We ran DFT-PBEsol on CdSnSiGeO7 in P1 (-1.2% uniaxial deformation along [010]) and found that its calculated Eg (direct) is 2.487 eV.